Calculated properties

ωB97M-V/SMD//B3LYP-D4 predicts that the aqueous oxidation of the Si-Si bond of SiF3-SiH3 (a silicon cluster model) by peracetic acid with HF (extra explicit H2O: 3, etchant: 1 M and preassociated, oxidation: multistep) (remark: this method missed its lab check) has a ΔEel(separated reactants → reactant complex) of -27.2 kJ mol⁻¹, an Eel(TS1) − Eel(separated reactants) for Si–O bond formation with 3 H transfers of -13.8 kJ mol⁻¹, an electronic energy of the intermediate (IM, adduct) relative to the separated-reactant asymptote of -33.8 kJ mol⁻¹, an electronic energy of the second transition state relative to the separated reactants (Si-O forms, Si-Si breaks and O-O breaks) of -5.2 kJ/mol and an electronic energy of the product complex relative to the isolated reactants of -621.8 kJ mol⁻¹.
ωB97M-V/SMD//B3LYP-D4 predicts that aqueous In-N scission with H3PO4 as the etching species (In(OH)F(H2O)-NHIn(OH)2(H2O) cluster for InN) (3 additional explicit H₂O, etchant at 1 mol L⁻¹, path starting with binding of the new group at the metal center) (remark: this method missed its lab check; includes the metal's uptake of water; the metal may hold too few waters; forms with a further bridge, which can be much lower, were left out) has a ΔEel(separated reactants → reactant complex) of -167.8 kJ mol⁻¹, an electronic energy ΔE of the first TS (formation of the indium-oxygen bond) with the isolated reactants as zero of -158.4 kJ mol⁻¹, an electronic energy of the intermediate (bond intact, new non-water ligand on the metal) relative to separated reactants of -189.7 kJ mol⁻¹, an electronic energy of TS2 (In-N bond cleavage and H transfer) relative to the separated reactants of -124.3 kJ mol⁻¹ and an electronic energy of the product complex relative to the isolated reactants of -199.6 kJ mol⁻¹.
ωB97M-V/SMD//B3LYP-D4 gives the aqueous cleavage of the Si-Si bond of SiH(OH)-Si on an edge of a ten-atom cage cut from silicon and capped with H, as on a (100) face (a cluster model of silicon) by NH2O⁻ (3 further explicit waters, etchant at 1 mol/L, associative path) (remark: this method missed its lab check) a ΔEel(separated reactants → reactant complex) of -93.1 kJ mol⁻¹, an electronic energy of TS1 (Si–O bond formation and H transfer) relative to the separated reactants of -46.3 kJ mol⁻¹, a ΔE_elec of the first intermediate (adduct) vs. separated reactants of -88.2 kJ mol⁻¹, an electronic energy of TS2 (Si–Si bond cleavage) relative to separated reactants of -79.0 kJ mol⁻¹, an Eel(INT2, bond cleaved, new group on the center) − Eel(separated reactants) of -85.3 kJ mol⁻¹ and a ΔE(TS3, H transfer) relative to isolated reactants of -57.0 kJ mol⁻¹.
ωB97M-V/SMD//B3LYP-D4 predicts that the cleavage of the Si–Ge bond by aqueous OH⁻ in the SiH(GeH3)(SiH3)-GeH3 cluster model of SiGe (3 extra explicit H2O, [etchant] = 1 M, associative pathway) (remark: this method missed its lab check) has a ΔEel(separated reactants → reactant complex) of -21.8 kJ mol⁻¹, an electronic energy ΔE of the first TS (formation of the silicon-oxygen bond) with the isolated reactants as zero of -15.6 kJ mol⁻¹, a ΔE_elec of the first intermediate (adduct) vs. separated reactants of -41.2 kJ mol⁻¹, an Eel(INT2, bond cleaved, new group on the center) − Eel(separated reactants) of -39.1 kJ mol⁻¹, a ΔE(TS3, H transfer) relative to isolated reactants of -15.7 kJ mol⁻¹ and an electronic energy of the product complex relative to the isolated reactants of -100.7 kJ mol⁻¹.
ωB97M-V/SMD//B3LYP-D4 gives aqueous Zr-O scission with H3PO4 as the etching species (Zr(OH)F2-OZr(OH)3 cluster for ZrO2) (3 additional explicit H₂O, etchant at 1 mol L⁻¹, path starting with binding of the new group at the metal center) (remark: this method missed its lab check; includes the metal's uptake of water; the metal may hold too few waters; forms with a further bridge, which can be much lower, were left out) a ΔEel(separated reactants → reactant complex) of -176.5 kJ mol⁻¹, an electronic energy ΔE of the first TS (formation of the zirconium-oxygen bond) with the isolated reactants as zero of -172.1 kJ mol⁻¹, an Eel(INT1, bond intact, new non-water group on the metal) − Eel(separated reactants) of -226.9 kJ mol⁻¹, an electronic energy of the hydrogen-transfer transition state (TS2) referenced to the infinitely separated reactants of -201.6 kJ mol⁻¹, an electronic energy change from separated reactants to the second intermediate, in which the metal has gained a ligand other than water and the bond is still intact of -221.9 kJ mol⁻¹ and a relative electronic energy of TS3 (Zr–O bond forming, separated reactants = 0) of -191.0 kJ mol⁻¹.
ωB97M-V/SMD//B3LYP-D4 predicts that the splitting of the silicon model compound Si(SiH3)F2-SiH3 at the Si-Si bond by the HF2⁻ anion in water (2 extra explicit H2O, [etchant] = 1 M, associative pathway) (remark: this method missed its lab check) has a ΔEel(separated reactants → reactant complex) of -40.4 kJ mol⁻¹, an electronic energy ΔE of the first TS (formation of the silicon-fluorine bond) with the isolated reactants as zero of -44.0 kJ mol⁻¹, a ΔE_elec of the first intermediate (adduct) vs. separated reactants of -60.7 kJ mol⁻¹, an electronic energy of TS2 (Si–Si bond cleavage) relative to separated reactants of 1.4 kJ mol⁻¹, an Eel(INT2, bond cleaved, new group on the center) − Eel(separated reactants) of -1.8 kJ mol⁻¹ and an electronic energy of the third transition state relative to the separated reactants (Si-O forms and 3 H transfers) of 4.9 kJ/mol.
ωB97M-V/SMD//B3LYP-D4 gives Si–O bond cleavage in SiF3-OSn(OH)3 (tin silicate cluster model) by HF2⁻ in aqueous solution (3 extra explicit H2O, [etchant] = 1 M, associative pathway) (remark: this method missed its lab check; includes the metal's uptake of water; the metal may hold too few waters; forms with a further bridge, which can be much lower, were left out) a ΔEel(separated reactants → reactant complex) of -124.6 kJ mol⁻¹, an Eel(TS1) − Eel(separated reactants) for Si–F bond formation with 2 H transfers of -110.7 kJ mol⁻¹, a ΔE_elec of the first intermediate (adduct) vs. separated reactants of -150.0 kJ mol⁻¹, a ΔE_elec of transition state TS2 (2-fold H transfer) vs. separated reactants of -119.6 kJ mol⁻¹, a relative electronic energy of the second intermediate (adduct, separated reactants set to zero) of -145.7 kJ mol⁻¹ and a TS3 ΔEel vs. isolated reactants (Si-O forming, H transfer) of -123.5 kJ mol⁻¹.